Relaxed structures from a DFT study of interstitial O in amorphous In-Ga-Zn oxide (In:Ga:Zn = 1:3:2)

They can include metastable forms and reference structures, such as a clean host or a free molecule. Learned potentials proposed many of the starting structures, and made any amorphous part.

A periodic cell (Ga36In12O97Zn24), relaxed in r2SCAN:
169
Lattice="12.808 0 0 0 12.808 0 0 0 12.808" pbc="T T T"
Zn 3.27 10.623 0.004
O 0.557 2.863 0.193
O 1.596 9.757 0.197
Ga 1.873 7.939 0.281
O 10.581 1.654 0.373
Ga 4.881 4.789 0.383
O 7.839 12.57 0.484
O 7.956 2.295 0.811
O 9.985 4.484 0.8
O 10.355 7.802 0.76
O 4.809 9.555 0.799
In 1.668 1.032 0.901
Ga 8.123 10.843 0.856
O 5.169 0.379 1.146
O 5.132 6.462 1.206
O 12.126 10.648 1.375
O 2.694 12.025 1.427
In 10.973 12.438 1.359
Ga 6.903 0.924 1.548
O 5.474 3.534 1.603
O 7.961 7.076 1.639
Ga 9.942 2.791 1.726
Zn 9.624 6.093 1.797
Ga 0.449 3.589 1.97
O 2.394 7.706 2.036
O 9.543 10.894 2.044
O 0.133 0.286 2.225
O 2.082 2.659 2.24
Zn 0.994 11.234 2.188
In 10.868 9.212 2.269
O 7.082 10.409 2.313
Ga 6.439 6.749 2.53
Ga 4.123 12.488 2.519
Ga 5.404 9.667 2.609
O 0.685 5.216 2.726
O 10.116 0.819 2.83
O 11.659 3.018 2.79
O 12.346 7.959 2.934
In 3.939 3.088 2.991
Zn 6.961 3.479 3.061
Zn 2.428 6.013 3.09
O 8.856 3.09 3.283
Ga 1.273 8.432 3.31
O 7.014 1.006 3.353
O 5.81 8.138 3.516
O 4.51 10.999 3.485
O 3.772 1.035 3.742
O 3.913 5.064 3.703
O 10.024 5.914 3.678
O 6.89 5.482 3.838
O 1.351 10.176 3.753
Ga 8.329 10.545 3.753
O 9.602 9.191 3.946
In 12.029 1.118 3.953
Ga 8.766 1.159 4.091
In 12.187 6.224 4.138
Zn 10.434 3.752 4.424
O 5.522 3.141 4.457
O 1.574 7.153 4.631
Ga 8.497 5.815 4.807
O 12.079 11.968 4.858
O 8.787 12.091 4.859
O 0.913 1.855 5.054
Ga 5.195 4.925 5.111
Ga 2.529 1.022 5.219
Zn 5.557 1.315 5.158
O 7.162 10.136 5.202
O 10.351 1.775 5.259
Ga 0.771 11.026 5.305
O 11.959 4.591 5.454
O 4.212 8.894 5.53
O 2.31 12.026 5.495
Zn 6.168 8.494 5.579
Ga 9.817 8.457 5.589
O 11.441 7.604 5.669
In 4.106 10.891 5.676
O 7.599 1.736 5.818
O 9.178 4.473 5.841
O 8.348 7.35 5.88
Zn 10.535 11.615 5.888
Zn 0.551 3.469 6.034
O 5.597 12.364 6.046
Ga 7.332 11.716 6.216
In 2.939 7.407 6.251
O 6.534 4.878 6.435
O 3.807 1.506 6.451
O 4.163 5.748 6.469
O 0.561 9.901 6.725
O 9.964 9.943 6.695
Zn 7.765 3.493 6.799
O 8.042 0.794 6.88
Ga 12.583 8.231 6.918
Ga 9.869 1.446 6.992
Zn 10.625 4.822 7.168
O 1.927 3.827 7.276
O 1.095 7.042 7.388
O 10.793 0.003 7.537
O 6.397 7.943 7.502
Ga 4.05 0.25 7.807
Ga 8.069 7.103 7.886
O 3.724 11.252 7.865
O 9.589 2.935 8.008
O 9.881 6.411 7.99
O 7.638 11.21 7.991
O 3.391 8.239 8.139
O 12.149 4.179 8.193
In 5.405 5.08 8.162
Zn 0.984 5.276 8.16
Ga 9.124 10.201 8.31
Ga 2.499 2.794 8.639
O 11.9 8.644 8.589
O 6.902 3.154 8.702
O 2.587 0.963 8.798
Ga 5.071 8.007 8.769
Zn 0.285 10.256 8.753
O 5.383 0.62 9.014
O 4.168 3.518 9.111
O 7.303 5.874 9.051
O 8.883 8.536 9.077
Ga 10.545 7.576 9.232
Zn 1.818 7.818 9.228
Ga 11.22 12.664 9.328
Zn 7.031 12.395 9.43
Ga 8.505 2.61 9.455
Ga 3.474 10.324 9.462
O 0.1 11.987 9.496
Ga 5.51 2.35 9.607
O 10.075 11.138 9.608
Ga 12.17 3.188 9.698
O 4.884 6.396 9.752
O 1.79 9.64 9.805
O 1.575 6.005 9.935
O 5.039 9.442 9.903
O 8.496 0.833 9.96
O 1.221 2.948 10.072
O 11.418 1.539 10.15
In 1.731 0.141 10.507
Zn 3.332 5.935 10.842
Ga 6.927 6.189 10.821
O 11.166 6.854 10.776
O 3.375 11.569 11.024
O 8.828 3.285 11.132
O 11.578 4.243 11.122
Zn 0.039 5.731 11.071
Zn 6.468 9.826 11.145
O 6.383 11.703 11.14
O 5.901 1.995 11.355
Ga 10.024 10.533 11.351
O 11.585 9.598 11.536
O 8.672 6.162 11.565
O 6.484 7.873 11.74
In 4.87 0.225 11.779
Zn 2.189 3.205 11.803
Ga 9.865 4.741 11.757
O 6.125 4.859 11.82
O 2.934 1.341 11.947
In 8.96 0.992 11.984
Zn 12.096 1.71 12.032
O 3.327 7.586 11.991
O 10.326 12.124 12.148
Zn 7.088 3.293 12.249
Ga 11.603 7.9 12.227
O 8.479 9.776 12.157
O 0.455 12.78 12.198
O 3.272 4.664 12.334
Zn 0.118 10.803 12.296
O 0.382 7.035 12.54
Zn 8.421 7.761 12.704
Ga 4.931 7.873 12.805

A periodic cell (Ga36In12O97Zn24), relaxed in HSE06:
169
Lattice="12.808 0 0 0 12.808 0 0 0 12.808" pbc="T T T"
Ga 4.934 7.864 0.008
Zn 3.268 10.618 0.003
O 0.55 2.847 0.204
O 1.599 9.752 0.2
Ga 1.867 7.937 0.288
O 10.57 1.648 0.383
Ga 4.887 4.79 0.384
O 7.827 12.548 0.492
O 7.927 2.272 0.774
O 9.988 4.481 0.809
O 10.358 7.81 0.771
O 4.814 9.546 0.8
In 1.656 1.023 0.901
Ga 8.136 10.833 0.87
O 5.164 0.37 1.137
O 5.145 6.457 1.212
O 12.122 10.641 1.392
O 2.688 12.03 1.426
In 10.971 12.423 1.376
Ga 6.895 0.915 1.538
O 5.463 3.535 1.605
O 7.96 7.071 1.647
Ga 9.975 2.799 1.732
Zn 9.622 6.091 1.807
Ga 0.456 3.577 1.978
O 2.368 7.692 2.04
O 9.55 10.879 2.053
O 0.128 0.281 2.219
O 2.091 2.652 2.224
Zn 0.996 11.232 2.192
In 10.875 9.203 2.279
O 7.098 10.387 2.32
Ga 6.443 6.746 2.542
Ga 4.119 12.486 2.51
Ga 5.412 9.667 2.607
O 0.672 5.198 2.748
O 10.135 0.797 2.843
O 11.669 3.003 2.791
In 3.94 3.081 2.98
O 12.333 7.945 2.96
Zn 6.959 3.461 3.069
Zn 2.413 6.006 3.109
O 7.025 1.023 3.336
O 8.866 3.074 3.263
Ga 1.26 8.418 3.316
O 5.805 8.137 3.511
O 4.517 11.002 3.47
O 3.765 1.033 3.725
O 3.894 5.038 3.709
O 10.021 5.895 3.689
O 1.328 10.161 3.749
O 6.892 5.479 3.848
Ga 8.341 10.53 3.759
In 12.032 1.109 3.949
O 9.624 9.191 3.956
Ga 8.773 1.152 4.08
In 12.172 6.211 4.147
Zn 10.421 3.741 4.441
O 5.508 3.133 4.45
O 1.583 7.158 4.639
Ga 8.497 5.81 4.819
O 12.093 11.977 4.865
O 8.788 12.086 4.852
O 0.917 1.846 5.036
Ga 5.176 4.91 5.111
Ga 2.527 1.008 5.198
Zn 5.557 1.31 5.157
O 7.191 10.122 5.211
O 10.355 1.768 5.253
Ga 0.774 11.021 5.297
O 11.955 4.583 5.456
O 4.211 8.923 5.527
O 2.315 12.014 5.471
Zn 6.16 8.507 5.581
Ga 9.823 8.456 5.598
O 11.441 7.593 5.682
In 4.114 10.91 5.668
O 7.616 1.727 5.815
O 9.162 4.466 5.855
O 8.365 7.342 5.889
Zn 10.54 11.619 5.881
Zn 0.56 3.462 6.016
O 5.619 12.347 6.005
In 2.95 7.432 6.243
Ga 7.344 11.709 6.21
O 3.795 1.476 6.436
O 6.493 4.842 6.445
O 4.163 5.779 6.451
O 0.555 9.903 6.712
O 9.976 9.946 6.694
Zn 7.751 3.486 6.818
O 8.051 0.803 6.85
Ga 12.593 8.231 6.911
Ga 9.87 1.446 6.982
Zn 10.614 4.821 7.185
O 1.911 3.823 7.281
O 1.113 7.054 7.375
O 10.794 0.009 7.535
O 6.394 7.943 7.499
Ga 4.021 0.264 7.82
Ga 8.067 7.12 7.899
O 3.717 11.271 7.857
O 9.608 2.914 8.018
O 9.864 6.411 8.01
O 7.662 11.225 7.986
O 3.398 8.282 8.117
O 12.142 4.208 8.219
In 5.381 5.107 8.153
Zn 0.983 5.288 8.158
Ga 9.146 10.222 8.309
O 11.908 8.644 8.577
Ga 2.494 2.815 8.654
O 6.937 3.154 8.716
Zn 0.299 10.263 8.736
O 2.59 0.988 8.83
Ga 5.067 8.01 8.761
O 5.402 0.637 8.957
O 4.184 3.517 9.066
O 7.269 5.911 9.064
O 8.898 8.556 9.063
Ga 10.549 7.588 9.221
Zn 1.831 7.829 9.204
Ga 11.247 12.677 9.313
Ga 3.48 10.323 9.442
Zn 7.028 12.406 9.426
Ga 8.53 2.598 9.466
O 0.122 12.002 9.472
Ga 5.52 2.353 9.567
O 10.093 11.156 9.615
Ga 12.179 3.208 9.713
O 4.831 6.402 9.715
O 1.8 9.651 9.792
O 1.566 6.03 9.932
O 5.041 9.445 9.89
O 8.49 0.837 10.002
O 11.449 1.545 10.145
O 1.23 2.997 10.078
In 1.741 0.121 10.515
Ga 6.953 6.189 10.841
O 11.165 6.887 10.77
Zn 3.315 5.939 10.851
O 3.381 11.572 11.02
O 8.828 3.295 11.132
O 11.574 4.263 11.126
Zn 0.027 5.763 11.063
Zn 6.456 9.835 11.143
O 6.356 11.714 11.129
O 5.85 2.002 11.324
Ga 10.02 10.549 11.355
O 8.687 6.162 11.581
O 11.57 9.608 11.551
O 6.478 7.869 11.741
In 4.86 0.234 11.779
Zn 2.188 3.193 11.824
Ga 9.864 4.729 11.771
O 6.13 4.871 11.826
In 8.949 0.98 12.015
O 2.917 1.324 11.957
Zn 12.088 1.685 12.041
O 3.328 7.579 12.015
Zn 7.068 3.273 12.207
Ga 11.592 7.911 12.23
O 8.479 9.784 12.16
O 10.314 12.122 12.181
O 0.457 12.768 12.191
O 3.286 4.654 12.331
Zn 0.113 10.792 12.316
O 0.369 7.053 12.546
Zn 8.421 7.764 12.717

A periodic cell (Ga36In12O97Zn24, charge -1, net moment 1 μB), relaxed in r2SCAN:
169
Lattice="12.808 0 0 0 12.808 0 0 0 12.808" pbc="T T T"
Zn 3.265 10.636 0.018
O 0.562 2.864 0.187
O 1.595 9.758 0.174
Ga 1.876 7.945 0.272
O 10.591 1.664 0.373
Ga 4.885 4.785 0.391
O 7.838 12.563 0.465
O 7.957 2.292 0.765
O 10 4.489 0.788
O 10.359 7.816 0.761
O 4.806 9.556 0.804
In 1.673 1.038 0.903
Ga 8.129 10.845 0.862
O 5.158 0.355 1.109
O 5.131 6.468 1.204
O 12.129 10.656 1.385
O 2.684 12.026 1.44
In 10.964 12.452 1.376
Ga 6.887 0.932 1.497
O 5.466 3.53 1.612
O 7.956 7.082 1.632
Ga 9.954 2.794 1.733
Zn 9.615 6.088 1.785
Ga 0.444 3.594 1.966
O 2.387 7.716 2.03
O 9.548 10.905 2.044
O 0.124 0.303 2.231
O 2.082 2.677 2.23
Zn 0.98 11.259 2.215
In 10.858 9.222 2.281
O 7.091 10.421 2.325
Ga 6.437 6.753 2.531
Ga 4.132 12.499 2.514
Ga 5.413 9.675 2.611
O 0.675 5.229 2.713
O 10.086 0.85 2.828
O 11.666 3.021 2.793
O 12.342 7.971 2.938
In 3.93 3.099 3.004
Zn 6.951 3.437 3.09
Zn 2.419 6.019 3.082
O 6.99 1.042 3.291
O 8.863 3.141 3.253
Ga 1.27 8.44 3.308
O 5.826 8.15 3.519
O 4.517 11.008 3.483
O 3.764 1.04 3.725
O 3.914 5.093 3.696
O 10.02 5.969 3.666
O 6.885 5.495 3.845
O 1.364 10.18 3.76
Ga 8.317 10.582 3.786
In 12.012 1.116 3.974
O 9.588 9.216 3.959
Ga 8.727 1.186 4.118
In 12.167 6.227 4.133
O 5.481 3.161 4.465
Zn 10.424 3.724 4.453
O 1.575 7.162 4.628
Ga 8.503 5.836 4.798
O 12.08 11.943 4.838
O 8.798 12.106 4.861
O 0.932 1.843 5.04
Ga 5.206 4.943 5.111
Ga 2.559 1.025 5.217
Zn 5.676 1.354 5.22
O 7.143 10.181 5.233
O 10.372 1.775 5.272
Ga 0.783 11.032 5.314
O 11.963 4.591 5.444
O 4.228 8.893 5.533
O 2.325 12.028 5.504
O 7.64 1.841 5.637
Zn 6.192 8.512 5.599
Ga 9.815 8.481 5.599
O 11.44 7.628 5.664
In 4.13 10.893 5.675
O 9.187 4.503 5.83
O 8.349 7.368 5.884
Zn 10.54 11.636 5.909
Zn 0.546 3.455 6.006
O 5.583 12.382 6.096
In 2.951 7.397 6.24
Ga 7.34 11.739 6.314
O 6.553 4.883 6.437
O 3.814 1.528 6.464
O 4.17 5.738 6.475
Zn 7.754 3.438 6.71
O 0.564 9.903 6.731
O 9.945 9.961 6.718
Ga 12.591 8.228 6.914
Ga 9.718 1.368 6.959
O 8.093 0.479 7.218
Zn 10.592 4.766 7.191
O 1.905 3.816 7.266
O 1.099 7.032 7.378
O 10.889 0.058 7.494
O 6.398 7.911 7.51
Ga 4.07 0.238 7.79
Ga 8.077 7.082 7.89
O 3.723 11.24 7.87
O 9.555 2.907 7.969
O 9.888 6.395 7.987
O 3.394 8.22 8.128
O 7.474 10.98 8.073
O 12.134 4.191 8.212
In 5.434 5.056 8.168
Zn 0.974 5.267 8.153
Ga 9.08 10.172 8.333
Ga 2.495 2.772 8.613
O 11.908 8.627 8.589
O 6.864 3.157 8.695
O 2.578 0.942 8.778
Ga 5.069 7.994 8.771
Zn 0.28 10.245 8.762
O 5.354 0.607 9.056
O 4.145 3.516 9.111
O 7.32 5.862 9.068
O 8.897 8.502 9.103
Ga 10.555 7.555 9.23
Zn 1.825 7.803 9.218
Ga 11.231 12.676 9.281
Ga 8.485 2.621 9.427
Zn 7.067 12.412 9.366
Ga 3.47 10.321 9.466
O 0.092 11.967 9.523
Ga 5.488 2.349 9.611
O 10.05 11.162 9.588
Ga 12.17 3.177 9.698
O 4.891 6.38 9.747
O 1.79 9.622 9.799
O 1.579 5.994 9.932
O 5.009 9.409 9.929
O 8.473 0.861 9.993
O 1.223 2.93 10.061
O 11.423 1.531 10.152
In 1.73 0.144 10.502
Zn 3.34 5.922 10.836
Ga 6.939 6.198 10.829
O 11.174 6.848 10.782
O 3.368 11.562 11.024
O 8.827 3.323 11.094
O 11.589 4.238 11.124
Zn 0.046 5.727 11.074
Zn 6.477 9.837 11.109
O 6.397 11.706 11.101
Ga 10.025 10.555 11.336
O 5.865 2.021 11.366
O 11.581 9.606 11.524
O 8.682 6.178 11.575
In 4.88 0.212 11.733
Ga 9.874 4.75 11.747
O 6.49 7.884 11.736
Zn 2.197 3.197 11.79
O 6.13 4.876 11.831
O 2.932 1.335 11.938
In 8.973 1.001 11.986
Zn 12.104 1.699 12.03
O 3.331 7.574 11.991
Zn 7.099 3.303 12.214
Ga 11.603 7.911 12.225
O 8.489 9.787 12.155
O 10.341 12.13 12.156
O 0.463 12.783 12.205
O 3.278 4.656 12.331
Zn 0.108 10.813 12.304
O 0.382 7.042 12.537
Zn 8.428 7.781 12.705
Ga 4.936 7.879 12.798

A periodic cell (Ga36In12O97Zn24, charge -1, net moment 1 μB), relaxed in HSE06:
169
Lattice="12.808 0 0 0 12.808 0 0 0 12.808" pbc="T T T"
Ga 4.938 7.867 0.004
Zn 3.264 10.628 0.013
O 0.55 2.849 0.195
O 1.597 9.752 0.177
Ga 1.87 7.941 0.279
O 10.576 1.658 0.381
Ga 4.889 4.785 0.392
O 7.828 12.54 0.475
O 7.919 2.269 0.724
O 10.004 4.484 0.8
O 10.362 7.822 0.775
O 4.811 9.546 0.805
In 1.658 1.03 0.904
Ga 8.142 10.834 0.876
O 5.151 0.347 1.1
O 5.144 6.46 1.211
O 12.124 10.65 1.402
O 2.677 12.03 1.433
In 10.96 12.438 1.393
Ga 6.877 0.922 1.486
O 5.455 3.53 1.611
O 7.954 7.072 1.641
Ga 9.995 2.801 1.744
Zn 9.61 6.083 1.799
Ga 0.453 3.585 1.971
O 2.363 7.702 2.034
O 9.556 10.89 2.053
O 0.119 0.297 2.225
O 2.091 2.674 2.208
Zn 0.982 11.256 2.217
In 10.867 9.214 2.291
O 7.107 10.398 2.333
Ga 6.44 6.747 2.545
Ga 4.123 12.497 2.502
Ga 5.42 9.674 2.608
O 0.663 5.213 2.733
O 10.107 0.833 2.841
O 11.68 3.006 2.792
In 3.931 3.091 2.992
O 12.33 7.957 2.964
Zn 6.951 3.408 3.1
Zn 2.405 6.013 3.103
O 8.877 3.123 3.237
O 7.002 1.061 3.271
Ga 1.258 8.427 3.314
O 5.819 8.148 3.514
O 4.524 11.012 3.465
O 3.745 1.039 3.702
O 3.895 5.063 3.701
O 10.013 5.946 3.681
O 1.344 10.167 3.754
Ga 8.33 10.566 3.792
O 6.886 5.491 3.859
In 12.019 1.108 3.97
O 9.611 9.214 3.967
Ga 8.735 1.179 4.108
In 12.152 6.213 4.141
O 5.466 3.149 4.459
Zn 10.411 3.715 4.473
O 1.589 7.17 4.636
Ga 8.5 5.826 4.816
O 12.095 11.952 4.843
O 8.804 12.101 4.851
O 0.936 1.837 5.024
Ga 5.187 4.928 5.108
Ga 2.556 1.012 5.195
Zn 5.686 1.351 5.222
O 7.179 10.168 5.243
O 10.389 1.771 5.266
Ga 0.787 11.027 5.305
O 11.961 4.584 5.443
O 4.229 8.928 5.53
O 2.33 12.017 5.48
O 7.657 1.835 5.625
Zn 6.184 8.528 5.601
Ga 9.821 8.478 5.607
O 11.442 7.617 5.674
In 4.14 10.918 5.664
O 9.169 4.491 5.849
O 8.367 7.359 5.896
Zn 10.547 11.639 5.9
Zn 0.554 3.449 5.991
O 5.611 12.367 6.046
In 2.965 7.429 6.232
Ga 7.357 11.744 6.302
O 3.804 1.493 6.448
O 6.512 4.842 6.445
O 4.174 5.777 6.454
Zn 7.738 3.42 6.731
O 0.558 9.905 6.718
O 9.961 9.962 6.716
Ga 9.741 1.377 6.949
Ga 12.602 8.228 6.907
O 8.111 0.504 7.179
Zn 10.576 4.765 7.217
O 1.891 3.815 7.271
O 1.119 7.047 7.365
O 10.89 0.058 7.494
O 6.397 7.915 7.506
Ga 4.029 0.255 7.809
Ga 8.074 7.103 7.905
O 3.714 11.262 7.86
O 9.584 2.89 7.987
O 9.869 6.396 8.01
Zn 0.973 5.282 8.148
O 3.4 8.274 8.108
O 7.512 11.016 8.066
O 12.13 4.217 8.233
In 5.412 5.081 8.158
Ga 9.105 10.195 8.33
Ga 2.487 2.799 8.632
O 11.917 8.627 8.576
O 6.9 3.156 8.703
Zn 0.296 10.251 8.744
O 2.572 0.971 8.811
Ga 5.065 7.997 8.76
O 5.366 0.617 9.005
O 4.165 3.513 9.062
O 7.283 5.903 9.082
O 8.911 8.524 9.088
Ga 10.559 7.57 9.22
Zn 1.837 7.816 9.193
Ga 11.257 12.687 9.271
Ga 8.508 2.602 9.435
Ga 3.477 10.317 9.442
Zn 7.052 12.41 9.382
O 0.113 11.979 9.501
Ga 5.5 2.348 9.568
O 10.071 11.176 9.598
Ga 12.179 3.2 9.712
O 4.83 6.385 9.704
O 1.8 9.634 9.787
O 1.568 6.021 9.928
O 5.016 9.415 9.911
O 8.464 0.858 10.027
O 11.455 1.538 10.145
O 1.231 2.988 10.068
In 1.737 0.12 10.512
Zn 3.322 5.927 10.845
O 11.172 6.883 10.775
Ga 6.968 6.198 10.853
O 3.373 11.565 11.017
O 8.824 3.329 11.092
O 11.582 4.261 11.126
Zn 0.032 5.76 11.064
Zn 6.46 9.843 11.115
O 6.364 11.715 11.108
O 5.814 2.026 11.331
Ga 10.022 10.568 11.343
O 11.567 9.615 11.543
O 8.698 6.175 11.594
In 4.864 0.225 11.737
O 6.483 7.878 11.739
Zn 2.192 3.188 11.813
Ga 9.871 4.733 11.763
O 6.13 4.888 11.833
O 2.911 1.319 11.947
In 8.957 0.987 12.015
Zn 12.093 1.672 12.038
O 3.332 7.568 12.014
Zn 7.074 3.283 12.167
Ga 11.591 7.919 12.23
O 8.489 9.792 12.161
O 10.326 12.128 12.187
O 0.462 12.771 12.199
O 3.29 4.647 12.328
Zn 0.104 10.801 12.325
O 0.369 7.057 12.544
Zn 8.429 7.782 12.721

A periodic cell (Ga36In12O97Zn24, charge -1, net moment 1 μB), relaxed in HSE06:
169
Lattice="12.808 0 0 0 12.808 0 0 0 12.808" pbc="T T T"
Ga 4.887 7.895 0.009
O 1.582 9.692 0.243
Ga 4.818 4.816 0.328
Ga 1.815 7.866 0.257
O 10.565 1.697 0.394
O 0.562 2.952 0.368
O 7.906 12.649 0.414
O 10.358 7.765 0.794
O 4.782 9.578 0.789
Ga 8.183 10.916 0.847
In 1.536 1.014 0.856
O 9.762 4.419 0.985
O 7.744 2.414 1.095
O 5.178 0.317 1.155
O 5.113 6.475 1.196
O 12.1 10.61 1.406
O 2.655 12.042 1.45
In 11 12.453 1.355
Ga 6.914 0.823 1.583
O 5.323 3.569 1.554
O 7.958 7.12 1.704
Ga 9.877 2.699 1.861
Zn 9.597 6.101 1.894
O 2.305 7.614 2.025
Ga 0.46 3.549 2.141
O 9.555 10.914 2.076
O 0.084 0.248 2.234
Zn 0.989 11.178 2.154
O 2.056 2.55 2.337
In 10.857 9.191 2.288
O 7.094 10.478 2.274
Ga 6.402 6.801 2.52
Ga 4.085 12.481 2.513
Ga 5.43 9.72 2.57
O 10.06 0.839 2.832
Zn 6.991 3.434 2.815
O 11.622 3.018 2.876
In 3.908 3.063 2.978
O 0.662 5.147 2.957
O 12.293 7.9 3.022
Zn 2.417 5.983 3.15
Ga 1.233 8.378 3.316
O 7.051 0.737 3.378
O 8.813 3.03 3.46
O 5.798 8.198 3.497
O 4.48 10.988 3.472
O 1.314 10.131 3.743
O 3.845 1.015 3.777
O 3.882 4.997 3.76
O 6.842 5.514 3.82
O 9.983 5.849 3.794
Ga 8.316 10.572 3.758
In 12.015 1.095 3.942
O 9.551 9.171 3.945
Ga 8.756 1.123 4.25
O 5.608 3.09 4.322
In 12.158 6.182 4.277
Zn 10.405 3.746 4.486
O 1.643 7.153 4.661
Zn 5.79 1.236 4.924
O 0.934 1.865 4.925
Ga 8.411 5.813 4.856
O 8.859 12.04 4.889
O 12.086 11.995 4.918
Ga 5.338 4.848 4.978
Ga 2.509 1.009 5.131
O 7.046 10.299 5.167
O 10.447 1.788 5.274
Ga 0.775 11.031 5.276
O 2.33 12.019 5.448
Ga 9.813 8.449 5.591
Zn 6.211 8.576 5.61
O 4.241 8.86 5.63
In 4.09 10.847 5.639
O 11.813 4.572 5.669
O 11.458 7.644 5.687
O 7.644 1.273 5.902
O 8.29 7.39 5.854
Zn 10.523 11.629 5.936
O 9.018 4.469 5.953
Ga 7.29 11.947 6.142
O 5.426 12.43 6.083
Zn 0.367 3.232 6.187
In 3.029 7.271 6.245
O 6.771 4.664 6.351
O 4.494 5.704 6.412
O 3.595 1.605 6.522
O 0.581 9.941 6.709
O 9.962 9.915 6.703
Zn 7.8 3.006 6.768
Ga 12.623 8.273 6.919
Ga 10.65 1.656 7.078
O 1.843 3.888 7.257
O 1.1 7.042 7.329
Zn 10.614 4.867 7.379
O 12.341 2.104 7.602
O 6.409 7.97 7.552
O 10.452 12.735 7.589
Ga 4.136 0.183 7.739
O 9.893 6.583 7.906
Ga 8.096 7.215 7.932
O 3.697 11.227 7.873
O 7.654 11.39 7.884
Ga 2.924 2.666 7.97
O 9.615 2.929 7.962
In 5.662 5.085 8.142
Zn 0.986 5.302 8.193
O 3.415 7.878 8.162
Ga 9.087 10.322 8.262
O 11.972 8.708 8.591
O 7.039 3.149 8.724
Zn 0.336 10.381 8.711
O 5.534 0.661 8.792
O 4.359 3.514 8.806
O 12.045 4.63 8.758
Ga 5.071 7.988 8.816
O 2.792 1.06 8.888
O 7.406 5.916 9.073
O 8.875 8.651 9.06
Ga 10.562 7.711 9.192
Zn 1.771 7.826 9.198
Ga 12.219 2.87 9.292
Ga 11.113 12.676 9.332
O 0.044 12.124 9.399
Ga 5.592 2.325 9.517
Ga 8.648 2.574 9.484
Zn 7.002 12.37 9.468
Ga 3.463 10.455 9.554
O 1.819 9.656 9.713
O 10.019 11.132 9.656
O 5.015 6.353 9.806
O 4.979 9.451 9.894
O 8.411 0.82 9.981
O 1.541 6.023 9.958
O 11.055 1.569 10.131
O 0.834 2.541 10.435
In 1.563 0.441 10.478
O 11.068 6.924 10.724
Zn 12.606 5.631 10.799
Zn 3.313 5.978 10.776
Ga 6.868 6.179 10.848
O 3.326 11.636 11.057
O 6.27 11.711 11.144
O 8.74 3.192 11.234
Zn 6.387 9.839 11.194
O 5.775 1.986 11.289
O 11.378 4.26 11.383
Ga 10.026 10.479 11.371
O 11.574 9.554 11.568
O 8.588 6.143 11.652
In 4.762 0.264 11.819
Zn 2.108 3.23 11.829
O 6.448 7.897 11.767
In 9.134 0.954 11.888
Ga 9.695 4.692 11.94
O 6.132 4.815 11.851
O 2.895 1.397 12.039
Zn 11.903 2.495 11.992
O 3.307 7.583 11.99
O 3.243 4.682 12.241
Ga 11.588 7.835 12.226
O 8.47 9.783 12.194
O 10.331 12.052 12.204
O 0.524 12.638 12.201
Zn 6.986 3.155 12.284
Zn 0.125 10.757 12.296
O 0.35 6.974 12.476
Zn 8.396 7.767 12.747
Zn 3.19 10.652 12.807
